We ran r2SCAN+rVV10 on Ba2HfS4 (I4/mmm) (remark: without LO-TO splitting) and found that its highest zone-center phonon frequency is 371 cm-1. When 57R-SiC is calculated with r2SCAN (remark: signs depend on the cell's orientation), the piezoelectric stress coefficient (e15) is 0.03 C/m², the piezoelectric stress coefficient (e22) is 0.00 C/m², the piezoelectric stress coefficient (e31) is 0.00 C/m² and the piezoelectric stress coefficient (e33) is 0.03 C/m². We ran HSE06 + SOC on holes in Ba3TiS5 (I4/mcm) and found that its Seebeck coefficient at 600 K (doping 1e+18 per cm³) is 595 μV/K, its Seebeck coefficient at 600 K (doping 1e+19 per cm³) is 399 μV/K, its Seebeck coefficient at 600 K (doping 1e+20 per cm³) is 221 μV/K and its Seebeck coefficient at 600 K (doping 1e+21 per cm³) is 96 μV/K. When Na<sub>2</sub>Ge<sub>3</sub>P<sub>3</sub> (C2/m, #12) is calculated with r2SCAN, the highest phonon frequency is 392 cm-1, the highest longitudinal phonon frequency at gamma is 392 cm-1, the mean phonon frequency is 202 cm-1, the Debye temperature of the mean phonon frequency is 387 K, the widest phonon gap is 50 cm-1 and the zero point energy is 37.6 meV/atom. When InBi<sub>4</sub>Se<sub>7</sub> (P-3m1, #164) is calculated with PBEsol + SOC, the plasma energy is 1.9 eV, the root mean square Fermi speed is 0.23 ×10⁶ m/s, the coupling weighted logarithmic mean phonon energy is 6.7 meV, the coupling weighted root mean square phonon energy is 8.1 meV, the lambda times mean square phonon energy is 210 meV² and the phonon energy below which half of lambda lies is 6.8 meV. When SnRh<sub>2</sub>MgO<sub>6</sub> (R3, #146) is calculated with r2SCAN, the largest shear thickness coupling k2 is 1.8 %, the largest clamped film e31f is 0.55 C/m² and the largest harvesting figure is 2.9 GPa. We ran r2SCAN+U on RhNiF<sub>6</sub> (R-3, #148) (300 K) and found that its cubic forces at classical thermal displacements percent of harmonic is 18, its four phonon percent of heat carrying phonons scattering is 8 and its tunnelling percent of conductivity is 3. We ran r2SCAN on Pd2OF2 (I41/amd) and found that its strongest infrared line is 419 cm-1, its strongest infrared line's intensity is 387 km/mol, its total infrared intensity is 958 km/mol and its highest polar longitudinal frequency is 703 cm-1. When CoSr<sub>2</sub>Si<sub>2</sub>O<sub>7</sub> (P-42<sub>1</sub>m, #113) is calculated with r2SCAN+U, the rms displacement along one axis at 298 K (Sr) is 0.089 Å, the rms displacement along one axis at 298 K (Co) is 0.081 Å, the rms displacement along one axis at 298 K (Si) is 0.073 Å and the rms displacement along one axis at 298 K (O) is 0.098 Å. When InSbS<sub>4</sub> (P2/m, #10) is calculated with r2SCAN+rVV10 and r2SCAN, the strongest infrared line is 193 cm-1, the strongest infrared line's intensity is 1150 km/mol, the total infrared intensity is 2309 km/mol and the highest polar longitudinal frequency is 353 cm-1. We ran r2SCAN on Chevrel-phase YMo6S8 (R-3) and found that its volume is 18.2 Å³/atom. We ran r2SCAN on AuBaSeF (Cmme, #67) and found that its band edge's slope at 300 K (valence edge at a fixed lattice) is 0.00 meV/K, its band edge's zero point shift (valence edge at a fixed lattice) is 46 meV and its band edge's shift at 300 K (valence edge at a fixed lattice) is 38 meV.